First-principles data

- Cr2SnO5 in Cc: r²SCAN+U+rVV10 formation energy -2.15 eV atom⁻¹
- MnCo2B in Cm: r²SCAN formation energy 0.02 eV atom⁻¹
- LaGa2P3 in Imm2: r²SCAN+rVV10 formation energy -0.78 eV atom⁻¹
- La3ScGe3 in Pbam: r²SCAN formation energy -0.91 eV atom⁻¹